[r²SCAN] MgB2F8 (C2/m), free-standing 2D crystal, 1 layer: E_vac − E_VBM = 11.18 eV
[GGA-PBEsol] (001) GdScGe surface (I4/mmm), 15.5 Å film: total magnetic moment per atom = 2.54 μB/atom
[r²SCAN] Sc2FeAg (P4/mmm), neutral Ag interstitial, 32-atom cell, from the pure elements: ΔE_f = 2.65 eV
[r²SCAN] Mg2Zn3Ga4 (Fmmm): cell volume per atom = 17.1 A^3/atom
[r²SCAN+D3(BJ)] Au2BrI (P42cm), free-standing 2D crystal, 2 layers: calculated minimum direct band gap = 1.762 eV
[HSE] K8BC7 (P2), far pair: length of lattice vector a = 9.147 Å, unit-cell parameter b = 10.83 Å, c-axis length = 9.144 Å, shortest B···B pair distance d_min = 5.353 Å
[r²SCAN] (100) RuRh3 surface (I4/mmm), 7.5 Å film: surface formation energy = 2.86 J/m2
[LAK] Cu2Al3 (P-3m1), lead substitutional on copper, 1 in 12: density of states within about 0.4 eV of the Fermi energy = 0.257 states/eV per atom
[HSE] CsSrF3 (P4/mbm), neutral cesium-on-strontium antisite defect, 40-atom cell, from the pure elements (remark: doubtful: it includes the strain energy of another functional's geometry): ΔE_f = 8.44 eV
[GGA-PBEsol] Ca4PBr5 (C2/m): incompressibility = 22 GPa
[GGA-PBEsol] Hf2CuGa (Fm-3m), Co substituting for Cu, 12.5% Co: density of states within about 0.4 eV of the Fermi energy = 0.519 states/eV per atom, spin polarization near the Fermi level = -1.86 %, total spin moment m_s of the cell = 2.204 μ_B, largest local magnetic moment (spin contribution) = 1.509 μ_B
[optB86b-vdW] TaWRu6 (P4/mmm), neutral Ta vacancy, 32-atom cell, from the pure elements (remark: doubtful: it includes the strain energy of another functional's geometry): ΔE_f = 4.81 eV
[GGA-PBEsol] ScBr3, free-standing 2D crystal: electron affinity = 4.14 eV
[r²SCAN+rVV10] Mg3Hg2Se5 (I-4m2): m_h* (harmonic average over directions) = 0.394 mₑ
[r²SCAN] BaLaRu2Ge2 (P4mm), neutral germanium monovacancy (site 1 of 2), 24-atom cell, from the pure elements: ΔE_f = 3.52 eV
[EAM (force field)] (10-11) TaW2Mo2 surface (R-3m), 11.2 Å film: surface formation energy = 2.93 J/m2